Simulation summary

SnGa2ZnN4 (Pc, No. 7) by HSE06 -> computed lowest direct bandgap 2.14 eV, computed band-gap energy (incl. SOC) 2.14 eV
Al2Sr3F12 (Ia-3d, No. 230) by HSE06 -> computed lowest direct bandgap 9.52 eV
KVO2(SO4)·3H2O (P2_1, No. 4) by HSE06 -> computed lowest direct bandgap 4.67 eV
PbSb2P6O22 (R-3, No. 148) by HSE06 -> computed lowest direct bandgap 2.32 eV, computed band-gap energy (incl. SOC) 2.19 eV